With r2SCAN, we obtain for orthorhombic Pt$_7$Ce$_2$Si$_4$ (Pnma) a magnetization M of 0.00 Bohr magnetons per atom.